Calculated properties

We ran PBE0-D3(BJ)//ωB97X-D3(BJ) on the gas-phase ion-pair formation e⁻ + CoH(cod) → CoH⁻ + cod⁺ + e⁻ (cod: 1,5-cyclooctadiene) (remark: not checked against measurements; a ground state's spin is unsure) and found that its thermodynamic threshold energy at 0 K is 9.38 eV. We ran PBE0-D3(BJ)//ωB97X-D3(BJ) on the gas-phase dissociative electron attachment e⁻ + TePhCl → TePh⁻ + Cl (remark: not checked against measurements) and found that its thermodynamic threshold energy at 0 K is 0.56 eV. When the gas-phase dissociative ionization e⁻ + SnMe3(GeH3) → SnMe2(GeH3) + CH3⁺ + 2 e⁻ is calculated with CCSD(T)//ωB97X-D3(BJ) (remark: not checked against measurements), the thermodynamic threshold energy at 0 K is 12.74 eV. We ran B2GP-PLYP-D3(BJ)//ωB97X-D3(BJ) on the gas-phase ion-pair formation e⁻ + NbCl4(OtBu) → NbCl4⁻ + OtBu⁺ (rearranged) + e⁻ (remark: not checked against measurements) and found that its thermodynamic threshold energy at 0 K is 7.04 eV. When the gas-phase ion-pair formation e⁻ + V(NMe2)4 → V(NMe2)3⁻ + NMe2⁺ (rearranged) + e⁻ is calculated with r²SCAN-D4//ωB97X-D3(BJ) (remark: not checked against measurements), the thermodynamic threshold energy at 0 K is 8.63 eV. When the gas-phase ion-pair formation e⁻ + Pt(OH)(acac) → Pt(acac)⁺ + OH⁻ + e⁻ (acac: acetylacetonato) is calculated with B2GP-PLYP-D3(BJ)//ωB97X-D3(BJ) (remark: not checked against measurements), the thermodynamic threshold energy at 0 K is 8.85 eV. We ran PBE0-D3(BJ)//ωB97X-D3(BJ) on the gas-phase dissociative ionization e⁻ + AsCl2(SMe) → AsCl2 + SMe⁺ (rearranged) + 2 e⁻ (remark: not checked against measurements) and found that its thermodynamic threshold energy at 0 K is 10.48 eV. We ran B2GP-PLYP-D3(BJ)//ωB97X-D3(BJ) on the gas-phase dissociative ionization e⁻ + SnMe3(NiPr2) → SnMe2(NiPr2)⁺ + CH3 + 2 e⁻ (remark: not checked against measurements) and found that its thermodynamic threshold energy at 0 K is 8.48 eV. We ran B2GP-PLYP-D3(BJ)//ωB97X-D3(BJ) on the gas-phase dissociative electron attachment e⁻ + NbCl4(OtBu) → NbCl4⁻ + OtBu (remark: not checked against measurements) and found that its thermodynamic threshold energy at 0 K is 1.23 eV. When the gas-phase ion-pair formation e⁻ + BMe2(dmae) → BMe2⁺ + dmae⁻ + e⁻ (dmae: 2-dimethylaminoethoxo) is calculated with B2GP-PLYP-D3(BJ)//ωB97X-D3(BJ) (remark: not checked against measurements), the thermodynamic threshold energy at 0 K is 10.12 eV. We ran B2GP-PLYP-D3(BJ)//ωB97X-D3(BJ) on the gas-phase dissociative ionization e⁻ + Ni(OH)(hfac) → Ni(hfac)⁺ + OH + 2 e⁻ (hfac: hexafluoroacetylacetonato) (remark: not checked against measurements) and found that its thermodynamic threshold energy at 0 K is 11.71 eV. We ran CCSD(T)//ωB97X-D3(BJ) on the gas-phase dissociative ionization e⁻ + GaMe(OSiMe3) → GaMe⁺ + OSiMe3 + 2 e⁻ (remark: not checked against measurements) and found that its thermodynamic threshold energy at 0 K is 11.06 eV. When the gas-phase dissociative ionization e⁻ + SnCl(NMe2) → SnCl + NMe2⁺ (rearranged) + 2 e⁻ is calculated with r²SCAN-D4//ωB97X-D3(BJ) (remark: not checked against measurements), the thermodynamic threshold energy at 0 K is 8.62 eV. We ran PBE0-D3(BJ)//ωB97X-D3(BJ) on the gas-phase dissociative electron attachment e⁻ + SeMe(OtBu) → Se(OtBu)⁻ + CH3 (remark: not checked against measurements) and found that its thermodynamic threshold energy at 0 K is 0.77 eV. When the gas-phase dissociative ionization e⁻ + BMe3(SMe2) → BMe2(SMe2) + CH3⁺ + 2 e⁻ is calculated with ωB97M-V//ωB97X-D3(BJ) (remark: not checked against measurements), the thermodynamic threshold energy at 0 K is 13.57 eV. When the gas-phase dissociative ionization e⁻ + Pd(OH)(dmap) → Pd(dmap)⁺ + OH + 2 e⁻ (dmap: 1-dimethylamino-2-propoxo) is calculated with B2GP-PLYP-D3(BJ)//ωB97X-D3(BJ) (remark: not checked against measurements), the thermodynamic threshold energy at 0 K is 9.55 eV.